{"formula": "the reaction Co(iPr-dad)* → Co* + iPr-dad* on Si-terminated CoSi2(111)", "case": "iPr-dad: 1,4-diisopropyl-1,4-diazabutadiene", "xc": "rev-vdW-DF2", "remark": "the saddle has no imaginary mode on a rigid slab; the surface itself rearranges; a much lower path may exist; DFT didn't follow the whole path", "Co-N separation at the saddle point for the dissociating bond [Å]": 2.06, "Bader charge on the adsorbate in the transition state (net) [e]": -1.45, "ZPE(TS) − ZPE(reactant state) [eV]": -0.03}